First-principles data

With r2SCAN meta-GGA, we obtain for orthorhombic Cr3SiB4 [Pmmm] a resistivity–mean free path product along the worst axis of 34.9 ×10⁻¹⁶ Ω m². With r2SCAN meta-GGA, we obtain for Hf2Co2PdAl5 [P4/mbm] a resistivity–mean free path product along the worst axis of 23.1 ×10⁻¹⁶ Ω m². Calculations on Ga2Al [P4/mmm] with r2SCAN meta-GGA yield a resistivity–mean free path product along the worst axis of 7.13 ×10⁻¹⁶ Ω m². With r2SCAN meta-GGA, we obtain for orthorhombic ZrPd8Al2 [Immm] a resistivity–mean free path product along the worst axis of 18.7 ×10⁻¹⁶ Ω m². Calculations on Sc6ZnP2 [P-62m] with r2SCAN meta-GGA yield a resistivity–mean free path product along the worst axis of 49.0 ×10⁻¹⁶ Ω m² and a spin polarization of the current of 46 %. With r2SCAN meta-GGA, we obtain for trigonal TaNb3Zn8 [P3m1] a resistivity–mean free path product along the worst axis of 32.9 ×10⁻¹⁶ Ω m². Calculations on orthorhombic CaCu2Si [Cmcm] with r2SCAN meta-GGA yield a resistivity–mean free path product along the worst axis of 24.1 ×10⁻¹⁶ Ω m². Calculations on rhombohedral Y2Ni3Rh [R-3m] with r2SCAN meta-GGA yield a resistivity–mean free path product along the worst axis of 11.4 ×10⁻¹⁶ Ω m².